First-principles data

Crystal & Symmetry & Functional & me* [m0] \\
\hline
HfPtS3Te & P3m1, trigonal & r²SCAN+rVV10 & 0.64 \\